Computed values

## Pt3Ru2 in #166, +2.4% biaxial strain in the (0001) plane
BEEF-vdW results
V/N: 15.6 Å³/atom

## calcium indate in #63
MACE-MPA-0 (machine-learned potential) results
ΔHf: -2.13 eV per atom

## CrW2 in C2/m
DFT-PBEsol results
incompressibility: 303 GPa

## Hf2Ti2CN in Cmmm
DFT-PBEsol results
remark: without LO-TO splitting
highest optical phonon frequency at Γ: 657 cm^-1

## GeMn2Pt in #123, -3.6% uniaxial strain along [100]
SevenNet-0 (machine-learned potential) results
remark: without LO-TO splitting
highest optical phonon frequency at Γ: 187 cm^-1

## Ag2GaBSe3S in P1
DFT (LDA) results
V/N: 20.0 Å³/atom

## silver tetrachloroaurate in #15, -1% biaxial strain in the (001) plane
PET-OMAD-S+D3(BJ) (machine-learned potential) results
remark: without LO-TO splitting
highest optical phonon frequency at Γ: 353 cm^-1

## AuCuO4Sc2 in #187, at 4 GPa
DFT-HSE06 results
softest optical mode frequency at q = 0 (negative if unstable): 46.70 cm^-1

## InNPb in #129
PET-MAD-S 1.6 (machine-learned potential) results
ΔHf: 0.40 eV per atom

## In3PSb2 in #156
PET-MAD-S 1.6 (machine-learned potential) results
ΔHf: -0.23 eV per atom

## tin sesquiselenide in #166
DFT (LDA) results
V/N: 24.5 Å³/atom

## Pt3Ru in #123
DFT-HSE06 results
DOS within ~0.2 eV of EF: 0.735 states/eV per atom